{"compound": "orthorhombic ordered W0.6Mo0.4", "space_group": "No. 69", "method": "DFT (PBE)", "lattice parameter along the a axis [Å]": 3.175, "unit-cell edge length b [Å]": 4.504, "lattice parameter c [Å]": 22.41, "volumetric mass density [g/cm³]": 15.41, "average nearest-neighbor distance ⟨d_NN⟩ [Å]": 2.745, "minimum interatomic distance [Å]": 2.744}
{"compound": "cubic Ta-W compound Ta7W", "space_group": "No. 229", "system": "neutral Ta antisite on the W site (Ta_W), periodic cell with 32 atoms", "method": "DFT (PBE)", "DOS within ~0.4 eV of E_F [states/eV per atom]": 1.214}
{"compound": "molybdenum(111) surface", "system": "6.3-Å-thick slab", "method": "SCAN", "remark": "doubtful: it includes the strain energy of another functional's geometry", "E_surf [J/m2]": 3.34, "experiment": "Mo (bcc, Im-3m): mean surface energy = 2.2 J/m²"}
{"compound": "ruthenium(0001) surface", "system": "8.6-Å-thick slab", "method": "WC", "remark": "doubtful: it includes the strain energy of another functional's geometry", "E_surf [J/m2]": 3.03}
{"compound": "trigonal Ag-Cu-In compound Ag2CuIn(11-20) surface", "space_group": "No. 156", "system": "8.9-Å-thick slab", "method": "r2SCAN meta-GGA", "remark": "doubtful", "DOS within ~0.2 eV of E_F [states/eV per atom]": 0.396}
{"compound": "orthorhombic SnSi2CGe2(010) surface", "space_group": "No. 44", "system": "3.8-Å-thick slab", "method": "DFT-LDA", "DOS within ~0.2 eV of E_F [states/eV per atom]": 0.346}
{"compound": "cubic ordered Ga0.25In0.75N", "space_group": "No. 215", "system": "Mg atom occupying a Ga lattice site (Mg_Ga), site fraction 1/4", "method": "DFT (PBEsol)", "lattice parameter along the a axis [Å]": 4.870, "average distance from the dopant site to its 4 nearest neighbors [Å]": 2.096, "ΔV_atom/V_atom [%]": 0.869}
{"compound": "rhombohedral ordered Ge0.375Si0.625", "space_group": "No. 160", "system": "As atom occupying a Si lattice site (As_Si) (site 3 of 5), site fraction 1/20", "method": "LAK", "calculated largest eigenvalue gap in the neighborhood of the Fermi level [eV]": 0.428, "calculated energy separation between the highest filled and lowest empty states [eV]": 0.000}
{"compound": "BaSrHfSnO6", "space_group": "P2/m", "method": "DFT (PBEsol)", "cell volume per atom [Å3/atom]": 13.9}
{"compound": "cubic calcium tantalum oxide CaTaO3", "space_group": "No. 221", "system": "neutral O monovacancy (V_O), 40-atom supercell, elemental reference states", "method": "DFT (PBE)", "remark": "doubtful", "formation enthalpy [eV]": 4.67}
{"compound": "tungsten(111) surface", "system": "7.3-Å-thick slab", "method": "DFT (PBE)", "DOS within ~0.2 eV of E_F [states/eV per atom]": 0.869}
{"compound": "Sr-Mg-Sc-Cd compound SrMgScCd", "system": "slab cut parallel to the (110) plane, t ≈ 8 Å, outermost Sr atoms replaced with La", "method": "DFT-LDA", "average nearest-neighbor distance ⟨d_NN⟩ [Å]": 3.032, "out-of-plane distance between the outermost atoms [Å]": 5.317, "nearest-neighbour separation between a substitutional atom and the host film [Å]": 3.290}
{"compound": "monoclinic Al4GeO8", "space_group": "No. 12", "method": "AM05", "remark": "doubtful: it includes the strain energy of another functional's geometry", "E_form [eV atom⁻¹]": -2.61}
{"compound": "hexagonal Cu-Ti-Sn compound CuTiSn(10-10) surface", "space_group": "No. 186", "system": "11.5-Å-thick slab", "method": "DFT (PBE)", "vacuum work function [eV]": 4.50}
{"compound": "rhombohedral SnSb2Te4", "space_group": "No. 166", "method": "r2SCAN+rVV10", "E_form [eV atom⁻¹]": -0.18, "experiment": "formation enthalpy = -143.6 kJ/mol (298 K, EMF measurements)"}
{"compound": "orthorhombic tantalum pentoxide", "space_group": "No. 65", "system": "N atom occupying an O lattice site (N_O) (site 1 of 3), site fraction 1/20", "method": "DFT (PBEsol)", "energy of substitution [eV]": 5.28}